Computed values

According to r2SCAN, Ti<sub>3</sub>Nb<sub>2</sub>In (P4/mmm, tetragonal) has a formation energy of -0.09 eV/atom.
At the r2SCAN level, Ti<sub>3</sub>ZnAl<sub>2</sub> (Cmmm, orthorhombic) shows a formation energy of -0.39 eV/atom.
According to r2SCAN+U, NaBa<sub>4</sub>Pu<sub>3</sub>O<sub>12</sub> (C2/m, monoclinic) has a formation energy of -3.10 eV/atom.
According to r2SCAN, BaSr<sub>2</sub>Sn<sub>6</sub> (P6/mmm, hexagonal) has a formation energy of -0.51 eV/atom.
At the r2SCAN+rVV10 level, Ba<sub>3</sub>Ga<sub>2</sub>Sb<sub>4</sub> (C2/m, monoclinic) shows a formation energy of -0.88 eV/atom.
At the r2SCAN level, MgCr<sub>2</sub>Ir<sub>3</sub> (P4/mmm, tetragonal) shows a formation energy of -0.27 eV/atom.
At the r2SCAN level, Y<sub>2</sub>IrCu<sub>2</sub> (C2/c, monoclinic) shows a formation energy of -0.46 eV/atom.
According to r2SCAN+rVV10, ZnSn<sub>2</sub>Se<sub>4</sub> (C2, monoclinic) has a formation energy of -0.45 eV/atom.
At the r2SCAN level, Hf<sub>4</sub>MnIr<sub>3</sub> (I4/mmm, tetragonal) shows a formation energy of -0.78 eV/atom.
At the r2SCAN level, HfTaAl4 (F-43m) shows a formation energy of -0.38 eV/atom.
At the r2SCAN level, NaHg<sub>2</sub>O<sub>2</sub>I (P6<sub>2</sub>22, hexagonal) shows a formation energy of -0.82 eV/atom.
At the r2SCAN level, PuRuSb (P-62m, hexagonal) shows a formation energy of -0.60 eV/atom.